DFT results

The (110) face of tetragonal Co3 Fe8 Pt1 (space group I4/mmm) was studied in r2SCAN, where its surface energy equals 2.7 J/m2.
The (100) face of cubic B1 Nb2 Ru6 (space group Fm-3m) was studied in r2SCAN, where its surface energy equals 3.0 J/m2.
The (11-20) face of trigonal C4 O1 Si4 (space group P-3m1) was studied in r2SCAN, where its surface energy equals 2.9 J/m2.
The (100) face of tetragonal Ag2 As1 Cu1 Se4 (space group I-4) was studied in r2SCAN+rVV10, where its surface energy equals 0.5 J/m2.
The (20-21) face of hexagonal Ba1 Pd5 (space group P6/mmm) was studied in r2SCAN, where its surface energy equals 1.2 J/m2.
The (331) face of cubic Cu1 Li1 Sb1 (space group F-43m) was studied in PBEsol, where its surface energy equals 0.9 J/m2.
The (001) surface of Y3RuSe2 (space group Immm) was studied in r2SCAN, where its surface energy equals 0.6 J/m2.
The (110) face of cubic Mo1 W3 (space group Pm-3n) was studied in r2SCAN, where its surface energy equals 3.7 J/m2.
Within r2SCAN, the (110) surface of Mg2Si5N8 (space group Cc) is found to have a surface energy of 2.1 J/m2.
Within r2SCAN, the (10-11) surface of WRe2C2 (space group P63/mmc) is found to have a surface energy of 3.7 J/m2.
The (11-22) face of hexagonal Au1 Be2 (space group P6<sub>3</sub>/mmc) was studied in r2SCAN, where its surface energy equals 1.6 J/m2.
The (130) face of orthorhombic Mg1 Si1 Zn1 (space group Cmmm) was studied in r2SCAN (remark: perhaps lowered by a distortion), where its surface energy equals 0.4 J/m2.
Within r2SCAN, the (201) face of monoclinic B6 Cu1 Mo1 Nb5 Ni1 (space group Cm) (nonmagnetic calculation) is found to have a surface energy of 3.3 J/m2.
Within r2SCAN+D4, the (0001) surface of TaSi2P4 (space group R3m) is found to have a surface energy of 0.1 J/m2.
Within r2SCAN, the (010) face of monoclinic Li1 O3 V1 (space group P2<sub>1</sub>/c) (remark: perhaps lowered by a distortion) is found to have a surface energy of 0.4 J/m2.
Within r2SCAN+rVV10, the (100) face of triclinic Ge5 Ir4 Te3 (space group P1) is found to have a surface energy of 1.1 J/m2.